zinc-blende SiC, beryllium substituting for silicon, in its lowest form at each charge; DD-r²SCAN (remark: not checked against measurements); relaxation volume in charge state -2 with the Fermi level at the valence band maximum -0.1 Å3; V_rel (q = -2, EF = CBM) 0.5 Å3; change in formation energy per unit tensile biaxial strain in the (001) plane for charge state -2 with the Fermi level at the valence band maximum 3 meV/%; first derivative of the defect formation energy with respect to tensile strain, [110] uniaxial stress, q = -2, Fermi level pinned at the top of the valence band 2 meV/%